DFT results

TaPt (space group Pm-3m), on the lattice of TaCo / hybrid DFT (HSE06) / DOS within ~0.2 eV of EF 0.893 states/eV per atom / mean Fermi velocity ⟨vF⟩ 6.487 10⁵ m/s
trigonal ScTiSnN (space group P3̄m1) / SCAN+rVV10 / DOS within ~0.2 eV of EF 0.476 states/eV per atom
Zr₂InN MAX phase / DFT (PBEsol) / DOS within ~0.2 eV of EF 0.398 states/eV per atom
Co3Ag7 (space group C2/m) / DFT (PBEsol) / DOS within ~0.2 eV of EF 0.982 states/eV per atom / spin polarization near the Fermi level -70.72 % / maximum local spin moment 1.778 μ_B